First-principles data

r2SCAN+rVV10 gives rhombohedral RbErS2 (rubidium erbium sulfide) [R-3m] a mean electron effective mass of 0.52 electron masses. HSE06 gives CuMn3Sn2S8 [R3m] a computed band gap of 0.00 eV. r2SCAN gives tetragonal Mn-Ni-Cu compound MnNi2Cu [P4/mmm] an interband ε2 (0.5 eV) of 23, an interband ε2 (0.75 eV) of 20, an interband ε2 (1 eV) of 23, an interband ε2 (1.25 eV) of 25, an interband ε2 (1.5 eV) of 24 and an interband ε2 (2 eV) of 17. r2SCAN gives the 193Ir Mössbauer spectrum of V4CoIr3 [I4/mmm] a mean isomer shift against Ir metal of 1.57 mm/s. r2SCAN+U predicts that CaMgCo2F8 [Cmmm] has an electron density of states mass of 32 m_e, an effective density of conduction states at 300 K of 4.5e+21 per cm³, a distance to the next conduction band of its spin of 0.08 eV, a hole density of states mass of 23 m_e, an effective density of valence states at 300 K of 2.8e+21 per cm³ and a distance to the next valence band of its spin of 0.00 eV. r2SCAN gives tetragonal Sr-Ag-Au-Ga compound Sr2AgAu3Ga4 [P-4m2] a resistivity times mean free path along worst axis of 35.7 ×10⁻¹⁶ Ω m². r2SCAN+rVV10 gives monoclinic C9H6Cu3O9 [P2_1/m] a Curie temperature of 12 K, a mean field temperature of 47 K, a Curie Weiss temperature of 47 K and a magnon bandwidth of 47 meV. r2SCAN gives tetragonal Fe-Rh compound Fe3Rh4 [I4/mmm] a states at the Fermi level of 0.52 per eV per atom. r2SCAN gives LaTeF [P4/nmm] a hole mass (in the ab plane) of 0.38 m_e and a hole mass (along c) of 4.8 m_e. r2SCAN+U shifted to the HSE06 gap predicts that LiMnInF6 [P42nm] has a refractive index at 589 nm (across c) of 1.48 and a refractive index at 589 nm (along c) of 1.51. r2SCAN gives LaRh6GeSb3 [P-6m2] an electrons per atom (filled shells, La 5d) of 2.3, a band centre from the Fermi level (filled shells, La 5d) of -3.18 eV, an electrons per atom (filled shells, La 4f) of 0.2, a band centre from the Fermi level (filled shells, La 4f) of -2.07 eV, an electrons per atom (filled shells, Rh 4d) of 8.4 and a band centre from the Fermi level (filled shells, Rh 4d) of -2.69 eV. r2SCAN predicts that V14WCr [Cmmm] has a states at Fermi level with spin-orbit coupling of 1.41 per eV per atom and a cohesive energy with spin-orbit coupling of 4.74 eV/atom. r2SCAN+U shifted to the HSE06 gap predicts that orthorhombic FrNiInF6 (francium nickel indium fluoride) [Imma] has a refractive index at long wavelengths of 1.52, an electronic permittivity of 2.31, a refractive index at 589 nm of 1.53, a birefringence at long wavelengths of 0.016, a birefringence at 589 nm of 0.017 and a Abbe number of 67. r2SCAN+rVV10 gives the Mössbauer hyperfine parameters of 237Np in monoclinic Rb2Li2NpTe4 (rubidium lithium neptunium telluride) [C2/m] an isomer shift against NpAl2 (Np) of 5 mm/s. r2SCAN predicts that orthorhombic Y-Ni-Pt compound Y4Ni3Pt [Pmm2] has a plasma frequency of 4.03 eV, a rms Fermi velocity of 4.18 ×10⁵ m/s, a resistivity times mean free path of 13.6 ×10⁻¹⁶ Ω m², a lowest plasma frequency of 2.63 eV, a highest plasma frequency of 4.83 eV and a resistivity times mean free path along best axis of 9.68 ×10⁻¹⁶ Ω m². r2SCAN+rVV10 predicts that triclinic C32H22Cd2N6O14 [P-1] has an electrons per atom (filled shells, Cd 4d) of 10, a band centre from the valence band top (filled shells, Cd 4d) of -5.91 eV, an electrons per atom (filled shells, C 2p) of 2.6, a band centre from the valence band top (filled shells, C 2p) of -4.99 eV, an electrons per atom (filled shells, O 2p) of 4.6 and a band centre from the valence band top (filled shells, O 2p) of -2.94 eV. r2SCAN gives cubic NiGaSb (nickel gallium antimonide) [F-43m] an interband ε2 (3 eV) of 16 and an interband ε2 (5 eV) of 11. r2SCAN predicts that monoclinic tin(II) tungstate [P2_1/c] has a computed band gap of 2.46 eV. Measurements on SnWO4 (β, P213) find an optical gap of 2.91 eV (powder, microcubes). r2SCAN predicts that orthorhombic Y-Au-Zn compound YAuZn [Pnma] has a mean Bader basin volume (Y) of 15.7 Å³, a mean Bader basin volume (Au) of 28.4 Å³ and a mean Bader basin volume (Zn) of 16.8 Å³. r2SCAN predicts that ScMgAg2 [Fm-3m] has an interband ε2 (3 eV) of 5.6 and an interband ε2 (5 eV) of 9.4. r2SCAN gives hexagonal Ba-Ni compound BaNi3 [P6_3/mmc] a mean Bader basin volume (Ba) of 27.6 Å³ and a mean Bader basin volume (Ni) of 16.4 Å³. r2SCAN+U shifted to the HSE06 gap predicts that VP2O7 [P-1] has a refractive index at 589 nm (at 35° from c) of 1.77, a refractive index at 589 nm (at 44° from b) of 1.81 and a refractive index at 589 nm (at 21° from a) of 1.90. r2SCAN gives tetragonal Rh-Ga compound Rh2Ga [I4/mmm] an interband ε2 (3 eV) of 13 and an interband ε2 (5 eV) of 6.4. r2SCAN gives Ba2MgGe2O7 [P-421m] a bulk over shear modulus of 2.20, a longitudinal sound speed of 5.25 km/s, a transverse sound speed of 2.79 km/s, a mean sound speed of 3.12 km/s, a Debye temperature of 366 K and a minimum lattice thermal conductivity of 0.94 W/(m K). r2SCAN+U+rVV10 predicts that trigonal MnCr2O8 (manganese chromium oxide) [P-3] has a bulk modulus of 31 GPa. HSE06 predicts that Rb3PS4 [Pnma] has a computed band gap of 4.08 eV. r2SCAN predicts that Co3Ga2 [P4/mmm] (remark: metallic, and in good metals electrons carry most of the heat) has a bulk over shear modulus of 2.51, a longitudinal sound speed of 5.54 km/s, a transverse sound speed of 2.83 km/s, a mean sound speed of 3.17 km/s, a Debye temperature of 417 K and a minimum lattice thermal conductivity of 1.2 W/(m K). r2SCAN predicts that Ca2MgIn9 [P4/mmm] has a plasma frequency of 6.59 eV, a rms Fermi velocity of 9.83 ×10⁵ m/s, a resistivity times mean free path of 11.8 ×10⁻¹⁶ Ω m², a lowest plasma frequency of 5.98 eV, a highest plasma frequency of 6.87 eV and a resistivity times mean free path along best axis of 11.1 ×10⁻¹⁶ Ω m². r2SCAN gives tetragonal Au-Zn compound AuZn8 [I4/mmm] an electrons per atom (filled shells, Au 5d) of 9.8, a band centre from the Fermi level (filled shells, Au 5d) of -5.52 eV, an electrons per atom (filled shells, Zn 3d) of 10 and a band centre from the Fermi level (filled shells, Zn 3d) of -8.02 eV. r2SCAN predicts that Ti8Sn2Te [C2/m] has a states at the Fermi level per eV per atom of its element (Ti 3d) of 0.66, a states at the Fermi level per eV per atom of its element (Sn 5s) of 0.008, a states at the Fermi level per eV per atom of its element (Sn 5p) of 0.055, a states at the Fermi level per eV per atom of its element (Te 5s) of 0.003 and a states at the Fermi level per eV per atom of its element (Te 5p) of 0.025. r2SCAN predicts that monoclinic HfTaNiSi2 (hafnium tantalum nickel silicide) [C2/m] has a shear modulus of 110 GPa, a Young's modulus of 280 GPa, a Poisson ratio of 0.27, a density of 10.7 g/cm³, a hydrostatic bulk modulus of 202 GPa and a universal anisotropy index of 0.25. r2SCAN gives hexagonal InTaSe2 (indium tantalum selenide) [P-6m2] a mean Bader basin volume (In) of 30.2 Å³, a mean Bader basin volume (Ta) of 14.1 Å³ and a mean Bader basin volume (Se) of 25.6 Å³.